m-ZrO2, La atom occupying a Zr lattice site paired with an O-site vacancy (La_Zr–V_O), charge +2, spin 1/2, on the O site with 3 Zr at a mean 2.09 Å, about C1 symmetry, nucleus: Zr with 7 O at 2.04 to 2.62 Å, 2.62 Å from the atom with the most spin by PBEsol on HSE06 geometries (remark: the isotropic part is numerically unsure by about 3 MHz; the isotropic part lacks core polarization) => isotropic hyperfine parameter a for zirconium-91 2.63 MHz
HfZrO4 in Pc, Si on Hf's site next to W on Hf's site, polar orthorhombic phase, Hf and Zr in alternate (001) planes, charge -1, spin 3/2, about C1 symmetry, nucleus: Zr with 7 O at 2.05 to 2.28 Å, 3.42 Å from the atom with the most spin by PBEsol on HSE06 geometries (remark: hardly checked against measurements for such a metal; the isotropic part is numerically unsure by about 3 MHz; the isotropic part lacks core polarization) => isotropic hyperfine parameter a for zirconium-91 -5.07 MHz